Computed values

compound  space group  method  remark  result
Mg1 S1 Se4 Zn4  I-4m2  HSE06  -  computed band gap 2.69 eV
Ba2 Ca7 Sr1 Zn2  I4mm  r2SCAN  without LO-TO splitting  highest Γ-point phonon frequency 170 cm-1
SnHgS2  P3m1  evGW0@r2SCAN  -  computed Eg (direct) 2.039 eV
Ca8 N2 P2 Se1 Te1  Amm2  PBEsol  -  enthalpy of formation -1.31 eV/atom